DFT results

| compound | system | method | remark | IR intensity per cell with the field normal to the surface [km/mol] |
|---|---|---|---|---|
| β-Si<sub>3</sub>N<sub>4</sub>(0001) with surface densities of 6.0 nm⁻² for NH<sub>2</sub> and 6.0 nm⁻² for NH | band of the rock of CH3 bonded to O (4 modes per cell) at the reacting site after the step N-H* + Si(nPr)(OMe)3 → N-Si(nPr)(OMe)2* + MeOH, A<sub>cell</sub> = 1.5 nm² | PBEsol | not checked against measurements; the product may have lower forms | 14 |
| α-cristobalite SiO2(101) with 4.9 single silanols per nm² | band of the O-H stretch of hydrogen-bonded OH bonded to Si (the lower in wavenumber of 2 such; one mode per cell) at the reacting site after the step Hf-O-H* + ZnEt2 → Hf-O-ZnEt* + C2H6 (earlier: HfCl4 binds at O-H and loses Cl as HCl, then H2O replaces the grafted group's Cl with OH, releasing HCl (three times)), 1.6 nm² cell | rev-vdW-DF2 | not checked against measurements; the product may have lower forms | 330 |
| hydroxylated m-HfO<sub>2</sub>(-111) (2.3 terminal OH and 2.3 μ-OH per nm²) | band of the bend of OH bonded to two Hf (the 6th highest in wavenumber of 7 such; 2 modes per cell) at the reacting site before the step O-H* + O-Hf(OH)3* → (O)2Hf(OH)2* + H2O (earlier: HfCl4 binds at O-H and loses Cl as HCl, then H2O replaces the grafted group's Cl with OH, releasing HCl (three times)), A<sub>cell</sub> = 1.3 nm² | rev-vdW-DF2 | not checked against measurements | 68 |
| Si(100)-(2×1), with one NH2 and one H on each dimer, and every NH2 on the same side of the row | band of the wag of NH2 bonded to Hf and Si (mixed with the C-C stretch of CH3 bonded to C; N-C stretch of CH2 bonded to C and N; one mode per cell) at the reacting site after the step N-H* + Hf(NEtMe)4 → N-Hf(NEtMe)3* + HNEtMe, 1.2 nm² cell | r2SCAN+rVV10 | not checked against measurements; the product may have lower forms | 46 |
| bare Ru(0001) | band of the torsion of CH3 bonded to three Ru (mixed with the rock of CH3 bonded to three Ru; one mode per cell) at the reacting site after the step InMe3 → InMe2* + Me*, 1.0 nm² cell | PBEsol | not checked against measurements; the product may have lower forms | 0.0 |
| hydroxylated alpha-Al<sub>2</sub>O<sub>3</sub> (0001) carrying 15.3 × 10¹⁴ bridging OH/cm² | band of the O-H stretch of hydrogen-bonded OH bonded to two Al (the higher in wavenumber of 2 such; 2 modes per cell) at the reacting site after the step O-H* + MoOCl4 → O-MoOCl3* + HCl, A<sub>cell</sub> = 1.4 nm² | rev-vdW-DF2 | not checked against measurements; the product may have lower forms | 120 |
| bare Mo(110) | band of the umbrella of CH3 bonded to C (mixed with the antisymmetric deformation of CH3 bonded to C; the higher in wavenumber of 2 such; one mode per cell) at the reacting site after the step ZnEt2 → ZnEt* + Et*, 1.1 nm² cell | rev-vdW-DF2 | not checked against measurements; the product may have lower forms | 2.0 |
| amorphous InGaZnO<sub>4</sub> surface with 6.9 OH groups per nm² | band of the bend of OH bonded to Ga and Si (the lower in wavenumber of 2 such; one mode per cell) at the reacting site after the step O-SiH2(NHtBu)* + H2O → O-SiH2(OH)* + tBuNH2 (earlier: SiH2(NHtBu)2 binds at O-H and loses NHtBu as tBuNH2), A<sub>cell</sub> = 1.2 nm² | rev-vdW-DF2 | not checked against measurements; one small patch, and a learned potential made the glass; the product may have lower forms; less sure, as it couples to atoms that were held | 0.9 |
| bare buckled-dimer Ge(100)-p(2×2) surface | band of the Hf-N stretch of N bonded to two C and Hf (mixed with the rock of CH3 bonded to N; symmetric N-C stretch of CH3 bonded to N; one mode per cell) at the reacting site after the step Hf(NMe2)4 → Hf(NMe2)3* + NMe2*, A<sub>cell</sub> = 1.3 nm² | rev-vdW-DF2 | not checked against measurements; the product may have lower forms | 2.6 |